First-principles data

PBEsol+DMFT gives a Zn substitutional on Fe in FeRhCu2 [I-4m2] (1 in 8) a largest lasting moment of a d shell in the paramagnet of 2.578 μB and a largest instantaneous moment of a d shell of 2.786 μB.
PBEsol+DMFT predicts that a H substitutional on O (next to 1 Ni and 2 W) in wolframite-type nickel(II) tungstate (6.25% H) (remark: not the ground state) has a largest lasting moment of a d shell in the paramagnet of 1.838 μB and a largest instantaneous moment of a d shell of 1.890 μB.
PBEsol+DMFT predicts that manganese aluminum germanide [Pnma] has a largest lasting moment of a d shell in the paramagnet of 0.143 μB and a largest instantaneous moment of a d shell of 1.812 μB.
PBEsol+DMFT gives B2 CoGa a largest lasting moment of a d shell in the paramagnet of 0.205 μB and a largest instantaneous moment of a d shell of 1.371 μB.
PBEsol+DMFT predicts that Fe2Pd3Au [P4/mmm] has a largest lasting moment of a d shell in the paramagnet of 2.853 μB and a largest instantaneous moment of a d shell of 2.981 μB.
PBEsol+DMFT gives a neutral vacancy on the Si sublattice in Y2TiNbSi2 [P-4m2] (24-atom cell) a largest lasting moment of a d shell in the paramagnet of 0.227 μB and a largest instantaneous moment of a d shell of 1.773 μB.
PBEsol+DMFT predicts that a two-dimensional crystal of V3S2 [I4/mmm] (1 layer) has a largest lasting moment of a d shell in the paramagnet of 0.181 μB, a largest instantaneous moment of a d shell of 1.852 μB and a mass enhancement of the quasiparticles of 1.266.
PBEsol+DMFT gives a Co substitutional on Cu (site 1 of 2) in Y-124 (Y124) (12.5% Co) a largest lasting moment of a d shell in the paramagnet of 2.058 μB and a largest instantaneous moment of a d shell of 2.232 μB.
PBEsol+DMFT predicts that a N substitutional on S (site 4 of 4) in TaWV2S8 [P-6m2] (1 in 24) has a largest lasting moment of a d shell in the paramagnet of 0.576 μB and a largest instantaneous moment of a d shell of 1.847 μB.
PBEsol+DMFT predicts that manganese mononitride [I4/mmm] has a largest lasting moment of a d shell in the paramagnet of 3.273 μB and a largest instantaneous moment of a d shell of 3.530 μB.
PBEsol+DMFT gives Zr2PdSb3 [P-4m2] a largest lasting moment of a d shell in the paramagnet of 0.000 μB, a largest instantaneous moment of a d shell of 0.754 μB and a mass enhancement of the quasiparticles of 1.007.
PBEsol+DMFT gives TaCo2Al [Fm-3m] a largest lasting moment of a d shell in the paramagnet of 0.478 μB and a largest instantaneous moment of a d shell of 1.449 μB.
PBEsol+DMFT gives the (11-20) surface of Ir3RhCo4 [R3m] (4.0 Å film) a largest lasting moment of a d shell in the paramagnet of 1.425 μB, a largest instantaneous moment of a d shell of 1.828 μB and a mass enhancement of the quasiparticles of 2.898.
PBEsol+DMFT gives Nb2VPd9 [P4/mmm] a largest lasting moment of a d shell in the paramagnet of 2.911 μB and a largest instantaneous moment of a d shell of 3.133 μB.
PBEsol+DMFT predicts that a Pb substitutional on Co in B2 TiCo (1 in 16) has a largest lasting moment of a d shell in the paramagnet of 0.631 μB and a largest instantaneous moment of a d shell of 1.638 μB.
PBEsol+DMFT gives Fe3Ge [Cmcm] a largest lasting moment of a d shell in the paramagnet of 1.385 μB, a largest instantaneous moment of a d shell of 2.138 μB and a mass enhancement of the quasiparticles of 3.430.
PBEsol+DMFT predicts that the (110) surface of FeNiCu2 [P4mm] (3.5 Å film) has a largest lasting moment of a d shell in the paramagnet of 2.736 μB and a largest instantaneous moment of a d shell of 2.870 μB.
PBEsol+DMFT predicts that In substituting for Ca in Ca2CoTeO6 [P21/c] (1 in 8) has a largest lasting moment of a d shell in the paramagnet of 2.868 μB and a largest instantaneous moment of a d shell of 2.895 μB.
PBEsol+DMFT predicts that MnBiS2Cl [Pnma] (remark: not the ground state) has a largest lasting moment of a d shell in the paramagnet of 4.832 μB and a largest instantaneous moment of a d shell of 4.849 μB.
PBEsol+DMFT predicts that the (100) surface of inverse trirutile Cr2WO6 (9.1 Å film) (remark: not the ground state) has a largest lasting moment of a d shell in the paramagnet of 2.897 μB and a largest instantaneous moment of a d shell of 3.046 μB.
PBEsol+DMFT predicts that CaCuCl4 [I4/mcm] has a largest lasting moment of a d shell in the paramagnet of 0.124 μB, a largest instantaneous moment of a d shell of 0.481 μB and a mass enhancement of the quasiparticles of 1.136.
PBEsol+DMFT predicts that NaRhS2 [P-3m1] has a largest lasting moment of a d shell in the paramagnet of 0.000 μB and a largest instantaneous moment of a d shell of 1.159 μB.
PBEsol+DMFT predicts that a (001) film of CrAl12 (about 8 Å thick, with Si for the outermost Al) has a largest lasting moment of a d shell in the paramagnet of 0.393 μB, a largest instantaneous moment of a d shell of 1.968 μB and a mass enhancement of the quasiparticles of 1.098.
PBEsol+DMFT predicts that a neutral vacancy on the Sc sublattice in Li2ScMnSe4 [P2/m] (32-atom cell) has a largest lasting moment of a d shell in the paramagnet of 3.634 μB and a largest instantaneous moment of a d shell of 3.804 μB.
PBEsol+DMFT predicts that a neutral vacancy on the O sublattice (site 1 of 2) in ZnCr2SnO6 [R3] (40-atom cell) has a largest lasting moment of a d shell in the paramagnet of 2.988 μB and a largest instantaneous moment of a d shell of 3.138 μB.
PBEsol+DMFT predicts that an In substitutional on Pd in Co3Pd2 [P6_3/mmc] (25% In) has a largest lasting moment of a d shell in the paramagnet of 1.778 μB and a largest instantaneous moment of a d shell of 1.935 μB.
PBEsol+DMFT gives Fe3B2 [P4/mbm] a largest lasting moment of a d shell in the paramagnet of 1.329 μB and a largest instantaneous moment of a d shell of 2.135 μB.
PBEsol+DMFT gives a Sn substitutional on Co in D019 WCo3 [P6_3/mmc] (1 in 18) a largest lasting moment of a d shell in the paramagnet of 0.261 μB and a largest instantaneous moment of a d shell of 1.480 μB.
PBEsol+DMFT predicts that SrPd3Au2 [P6/mmm] has a largest lasting moment of a d shell in the paramagnet of 0.031 μB and a largest instantaneous moment of a d shell of 0.576 μB.
PBEsol+DMFT predicts that ordered Ta0.5Nb0.5S2 [P2/m] has a largest lasting moment of a d shell in the paramagnet of 0.171 μB, a largest instantaneous moment of a d shell of 1.684 μB and a mass enhancement of the quasiparticles of 1.078.
PBEsol+DMFT gives Mn5B2Ge [I4/mcm] a largest lasting moment of a d shell in the paramagnet of 1.621 μB and a largest instantaneous moment of a d shell of 2.488 μB.
PBEsol+DMFT predicts that ordered RhMo0.5W0.5O5 [Pmm2] has a largest lasting moment of a d shell in the paramagnet of 0.156 μB, a largest instantaneous moment of a d shell of 1.532 μB and a mass enhancement of the quasiparticles of 1.126.